DFT results

r2SCAN predicts that ScRh4CuAl2 (P4/mmm) has a nearest-neighbour bond length d(Rh–Al) of 2.58 Å, a nearest-neighbour bond length d(Rh–Cu) of 2.58 Å and a nearest-neighbour bond length d(Sc–Rh) of 2.65 Å.
r2SCAN predicts that VZn$_{2}$In (#123) has a nearest-neighbour bond length d(V–Zn) of 2.82 Å and a nearest-neighbour bond length d(Zn–In) of 2.82 Å.
r2SCAN+rVV10 gives CsRbPdCl$_{4}$ (#47) a nearest-neighbour bond length d(Pd–Cl) of 2.32 Å, a nearest-neighbour bond length d(Rb–Cl) of 3.34 Å and a nearest-neighbour bond length d(Cs–Cl) of 3.48 Å.
r2SCAN gives GaSi$_{64}$ (#215) a first-neighbor distance r(Si–Si) of 2.35 Å and a nearest-neighbour bond length d(Ga–Si) of 2.49 Å.
r2SCAN+U gives Cs2CrH4F10 (P21/c) a nearest-neighbour bond length d(H–F) of 0.96 Å, a nearest-neighbour bond length d(Cr–F) of 1.79 Å and a nearest-neighbour bond length d(Cs–F) of 3.08 Å.
r2SCAN+U predicts that Bi$_{12}$FeO$_{20}$ (#23) has a nearest-neighbour bond length d(Fe–O) of 1.80 Å and a nearest-neighbour bond length d(Bi–O) of 2.07 Å.
r2SCAN+U gives Sr$_{3}$NdTi$_{4}$O$_{12}$ (#6) a nearest-neighbour bond length d(Ti–O) of 1.95 Å, a nearest-neighbour bond length d(Nd–O) of 2.43 Å and a nearest-neighbour bond length d(Sr–O) of 2.54 Å.
r2SCAN gives Ca2MnIr3 (R-3m) a nearest-neighbour bond length d(Mn–Ir) of 2.61 Å and a nearest-neighbour bond length d(Ca–Ir) of 3.06 Å.